amorphous SiO2 with 4.1×10¹⁴ OH/cm², reaction O-H* + MoO2Cl2 → O-MoO2Cl* + HCl at a full inhibitor layer of butylphosphonic acid (bound by BuPO3H2 + OH* → PC4H10O3* + H2O; 3.4 per nm²), less one molecule per cell,, in-plane cell area 1.45 nm², pressure of the gas 10 Pa by transition-state theory on HSE06-D3(BJ)//r2SCAN+rVV10 (remark: not checked against measurements; an unconfirmed saddle; one patch of a glass that a learned potential made; the slab has a lower form; with estimated vibrations) => log10 of the rate constant from the adsorbed state in s⁻¹ at 400 °C 5.0
Si, B_Si-Cr_i, charge +1, spin 2, about Cs symmetry, nucleus: Si with 4 Si at 2.35 to 2.36 Å, 4.81 Å from the atom with the most spin, mean of 3 alike by DD-PBE0 on HSE06 geometries (remark: the isotropic part lacks core polarization) => ²⁹Si isotropic hf coupling (Axx + Ayy + Azz)/3 -5.74 MHz, anisotropic part b of the silicon-29 hyperfine interaction (where A∥ = a + 2b) -0.81 MHz